First-principles data

Formula; Space group; Theory; Result
NH2Cl; Cmc21; r2SCAN+D4; E_f -0.11 eV atom⁻¹
RbNaSeO3; P63mc; PBE; atomic volume 18.0 Å³ per atom
CrBe2O4H; P-3m1; HSE06; calculated direct band gap 5.33 eV
CaSrSi2N4; Pc; r²SCAN; E_f -1.37 eV atom⁻¹